Simulation summary

Within HSE06, neutral Ga on the Se site (Ga_Se) (site 4 of 7) in a sheet of In6Ga2TeSe7 (calculated in a cell of 32 atoms) (remark: doubtful: the k-mesh, or the interpolation on it, may be too coarse) is found to have a net spin magnetic moment per cell of 0.000 μB and a largest local spin magnetic moment μ_spin of 0.000 μB. Within r2SCAN+D3(BJ)-ATM, Ba substituting for Rb in CsRbBr2F2 (I4mm) (1 in 5) is found to have a net spin magnetic moment per cell of 1 μB and a largest local spin magnetic moment μ_spin of 0.444 μB. Al substituting for Sn in Ag2MnSnS4 (I-4) (1 in 4) was studied in r2SCAN (remark: doubtful), where its net spin magnetic moment per cell equals 0.000 μB and its largest local spin magnetic moment μ_spin equals 4.219 μB. Within r2SCAN, a Sn substitutional on Co (Sn_Co) in double perovskite La2FeCoO6 (R-3) (1-in-4 replacement) (remark: doubtful) is found to have a net spin magnetic moment per cell of 19 μB. The neutral Na self-interstitial (Na_i) in trigonal RbNaIrF6 (P312) (calculated in a cell of 27 atoms) was studied in r2SCAN, where its net spin magnetic moment per cell equals 2 μB and its largest local spin magnetic moment μ_spin equals 0.404 μB. Within HSE06, a Cu substitutional on Ge (Cu_Ge) in ilmenite-type ZnGeO3 (1-in-8 replacement) is found to have a net spin magnetic moment per cell of 1 μB and a largest local spin magnetic moment μ_spin of 0.819 μB. A neutral Cl vacancy (V_Cl) in monoclinic Al2Te2ClBr (Cm) (calculated in a cell of 36 atoms) was studied in r2SCAN+D3(BJ), where its net spin magnetic moment per cell equals 1 μB and its largest local spin magnetic moment μ_spin equals 0.346 μB. Within r2SCAN, a Pb substitutional on Al (Pb_Al) (site 2 of 4) in trigonal Ga2Al4AsSb5 (P3m1) (1-in-16 replacement) (remark: doubtful: the moment doesn't fit the electron count, so bands are partly filled on this k-mesh) is found to have a net spin magnetic moment per cell of 0.556 μB and a largest local spin magnetic moment μ_spin of 0.063 μB.